FTl (Pmmn), (010)-oriented surface, film thickness 13.3 Å | r2SCAN | surface energy per unit area: 0.20 J/m²
Nb2CoNi3 (P63/mmc), (10-10) surface, 8.2 Å film | HSE06 (remark: doubtful: it includes the strain energy of another functional's geometry) | surface energy per unit area: 2.34 J/m²
Mg2PtSn (P6_3/mmc), (0001)-oriented surface, film thickness 12.6 Å | HSE06 (remark: doubtful: it includes the strain energy of another functional's geometry) | surface energy per unit area: 0.96 J/m²
C2Ge3 (Imm2), (110)-oriented surface, film thickness 11.4 Å | r2SCAN+SOC (remark: doubtful: it includes the strain energy of another functional's geometry) | surface energy per unit area: 1.72 J/m²
CsMgTlTe2 (C2/m), (010) surface, 4.7 Å film | AM05 (remark: doubtful: it includes the strain energy of another functional's geometry) | surface energy per unit area: 0.22 J/m²
FeRuScZr (F-43m), (110)-oriented surface, film thickness 4.5 Å | HSE06 (remark: doubtful: it includes the strain energy of another functional's geometry) | surface energy per unit area: 1.60 J/m²
GeTiZr (I4/mmm), (001)-oriented surface, film thickness 7.4 Å | PET-OMat-S (machine-learned potential) | surface energy per unit area: 1.42 J/m²
Ca2Ir2Ni (Immm), (100) surface, 8.7 Å film | PET-OMat-S (machine-learned potential) | surface energy per unit area: 1.17 J/m²
In2Te (P-3m1), (0001) surface, 16.6 Å film | WC (remark: doubtful: it includes the strain energy of another functional's geometry) | surface energy per unit area: 0.39 J/m²
CuV5 (Cmmm), (010)-oriented surface, film thickness 12.0 Å | r2SCAN | surface energy per unit area: 3.14 J/m²
orthorhombic PtSi, (001)-oriented surface, film thickness 5.9 Å | LDA (remark: doubtful: it includes the strain energy of another functional's geometry) | surface energy per unit area: 1.78 J/m²
BaCd2 (Imma), (110)-oriented surface, film thickness 11.0 Å | PET-MAD-S 1.6 (machine-learned potential) | surface energy per unit area: 0.64 J/m²